PBE0-D3(BJ) gives the gas-phase reaction AuMe3(CO) → AuMe3 + CO an Au-C bond length to the leaving ligand in the reactant of 1.972 Å, a Wiberg-Mayer bond order to the leaving group (total) of 0.52, a relaxed force constant (1/compliance constant) of the scissile bond of 202 N/m, an atoms-in-molecules (AIM) charge on the leaving ligand in the reactant of 0.05 e and an electronic dissociation energy to unrelaxed fragments of 131 kJ/mol.